Simulation summary

Mg3VO4 (space group R-3m) | r2SCAN+U | vertical energy spacing from the valence band edge to the next band below 0.00 eV | minimum energy spacing between the highest and second-highest valence bands near the band edge 0.00 eV | splitting between the spin-up and spin-down valence band maxima 0.00 eV